First-principles data

| formula | space group | experimental value | method | calculated band gap [eV] |
|---|---|---|---|---|
| MgPdP | #189 | - | r²SCAN | 0.00 |
| Y2BiPa3O12 | #65 | - | HSE06 | 2.89 |
| CsAgMoO4 | #82 | - | r²SCAN | 2.90 |
| K2MgMo2O8·2H2O | P-1 | - | HSE06 | 5.93 |
| SrTa2Cl12 | #122 | - | r2SCAN+rVV10 | 3.14 |
| GeF3 | P21/m | - | PBE0 | 6.55 |
| AlHf2SbTe2 | #115 | - | r2SCAN+rVV10 | 0.00 |
| Ra3Ga3NbSi2O14 | #1 | - | r²SCAN | 3.96 |
| CaBrCl | #29 | - | r2SCAN+rVV10 | 5.07 |
| hexagonal Y2O2S | - | band gap 4.7 eV | DD-r2SCANH with spin-orbit coupling | 4.82 |
| BeAs2 | #98 | - | HSE06 | 1.51 |
| BiSb(AsO4)2 | #6 | - | HSE06 | 4.62 |
| BaThO3 | Pnma | - | r²SCAN | 4.70 |
| BaMg2P2 | #164 | - | DD-r2SCANH with spin-orbit coupling | 2.09 |
| BiTaOF6 | #62 | - | HSE06 | 5.98 |
| LuAgSe2 | #19 | - | HSE06 | 2.02 |